Computed values

| formula | symmetry | system | method | remark | ¹⁹F isotropic hfc constant [MHz] | anisotropic ¹⁹F hyperfine constant b (A∥ = a + 2b) [MHz] |
|---|---|---|---|---|---|---|
| quartz (SiO2) | P3221 | F_O–H_i center, charge +1, spin 1/2, about C1 symmetry, nucleus: F with 2 Si at 1.73 to 1.79 Å, part of the defect, 3.77 Å from the atom with the most spin | r2SCAN on HSE06 geometries | this charge is never the stable one; in a test radical the isotropic part was over 25% off the all-electron value | 4.45 | 1.34 |